[AM05] YInAl₂O₆ in R32: hole conductivity effective mass (directional harmonic mean) = 0.747 m_0